Computed values

RPBE//r2SCAN+rVV10 run on bare Cu(111), inhibitor layer of butylamine (bound by BuNH2 → C4H10N* + ½ H2), 1.48 nm² cell (remark: r2SCAN+rVV10 missed its lab check on layers' densities and losses) finished: differential adsorption reaction energy per molecule, 0 → 0.7 molecules/nm² (negative = exothermic) = 0.94 eV, differential adsorption reaction energy per molecule, 0.7 → 1.3 molecules/nm² (negative = exothermic) = 0.95 eV, differential adsorption reaction energy per molecule, 1.3 → 2 molecules/nm² (negative = exothermic) = 0.98 eV, differential adsorption reaction energy per molecule, 2 → 2.7 molecules/nm² (negative = exothermic) = 0.98 eV, differential adsorption reaction energy per molecule, 2.7 → 3.4 molecules/nm² (negative = exothermic) = 1.44 eV, differential adsorption reaction energy per molecule, 3.4 → 4 molecules/nm² (negative = exothermic) = 1.44 eV